Q: What does WC give for NiGa₂Se₄ (No. 111)?
A: The formation energy is -0.35 eV per atom.

Q: What does rMS-RPBEl give for SrRhP (No. 187)?
A: The formation energy is -0.83 eV per atom.

Q: What does DFT-HSE06 give for calcium nitride hydride (Ca₂NH) (No. 166) (remark: doubtful: it includes the strain energy of another functional's geometry)?
A: The formation energy is -0.79 eV per atom.

Q: What does optB88-vdW give for GeBiSe₃ (No. 148) (remark: doubtful: it includes the strain energy of another functional's geometry)?
A: The formation energy is -0.32 eV per atom.